At the HSE06 level, a neutral Se vacancy (site 4 of 6) in Mg3Cd5Se8 in Pm (32-atom cell) shows a computed largest gap near EF of 2.549 eV and a computed energy gap between occupied and unoccupied states of 2.549 eV.
At the PBEsol level, the (101̄0) surface of trigonal La₂PdAl₆ in P3̄m1 (15.7 Å thick film) shows an electronic density of states near the Fermi level (within about 0.2 eV) of 0.582 states/eV per atom.
At the HSE06 level, the (110) surface of tetragonal MoRh₂Al in P4/mmm (6.0 Å thick film) (remark: doubtful: it includes the strain energy of another functional's geometry) shows a surface energy per unit area of 2.72 J m⁻².
According to r2SCAN, the (100) surface of monoclinic Mg₇In₂Ga₂ in C2/m (6.8 Å thick film) has an E_vac − EF of 3.86 eV.